DFT results

Calculations on neutral antisite Ag on the Pt sublattice in PtAu4Ag (Cmc21, #36) (pure-element reservoirs, 36-atom supercell) with r2SCAN+SOC (remark: doubtful: it includes the strain energy of another functional's geometry) yield an energy of formation of -0.3 eV.
Calculations on U2O2Te (I4/mmm) with HSE06 (remark: doubtful) yield a D(E) averaged from about 0.2 eV below to about 0.2 eV above EF of 0.199 states/eV per atom and a near-EF spin polarization of 99.99 %.
With r2SCAN+SOC, we obtain for Cr substituting for Fe (next to 4 Fe, 4 Mn and 4 Ni) in MnFe2Ni2 (P4/mmm) (25% Cr) (remark: doubtful) a D(E) averaged from about 0.4 eV below to about 0.4 eV above EF of 0.747 states/eV per atom, a total spin moment per cell of 17.25 μB, a highest spin moment of any atom of 3.623 μB and a maximum on-site orbital magnetic moment (absolute value) of 0.054 μB.
Calculations on the (110) surface of IrNiCu2 (P4mm) (3.7 Å film) with PBEsol+SOC yield a magnetic moment per atom of 0.3 μB/atom.
Calculations on a neutral Zn-on-Ca antisite in Ca2AgZn4Ge3 (P-4m2) (30-atom cell, from the pure elements) with r2SCAN yield an energy of formation of 2.9 eV.
Calculations on a (0 0 1)-oriented surface of Ni8SnAs2 (P-1, #2) (12.0 Å thick film) with PBEsol yield a work function φ of 4.9 eV.
Calculations on a neutral Mg vacancy in Mg2HfO4 (Fd-3m) (28-atom cell) with LDA yield a total spin moment per cell of 2 μB and a highest spin moment of any atom of 0.346 μB.
Calculations on Mn replacing Au (site 2 of 2) in TlAu3O6 (C2/m, #12) (1 of 9 replaced) with r2SCAN (remark: doubtful: it includes the strain energy of another functional's geometry) yield a substitution energy E_sub of -4.2 eV.